When Cu in an interstitial position next to Ca replacing Al in corundum (Al2O3) (charge +2, spin 1, about C1 symmetry, nucleus: Ca with 6 O at 2.05 to 2.33 Å, part of the defect, 3.88 Å from the atom with the most spin) is calculated with DFT-HSE06 (remark: the isotropic part lacks core polarization), the isotropic ⁴³Ca hyperfine coupling a is -0.35 MHz and the anisotropic ⁴³Ca hyperfine constant b (A∥ = a + 2b) is -0.32 MHz.
We ran PBEsol on HSE06 geometries on Mn replacing Ga next to Ca replacing Ga in wurtzite GaN (charge -1, spin 2, about Cs symmetry, nucleus: Ca with 4 N at 2.22 to 2.26 Å, part of the defect, 3.15 Å from the atom with the most spin) (remark: the isotropic part lacks core polarization) and found that its isotropic ⁴³Ca hyperfine coupling a is -0.24 MHz and its anisotropic ⁴³Ca hyperfine constant b (A∥ = a + 2b) is -0.15 MHz.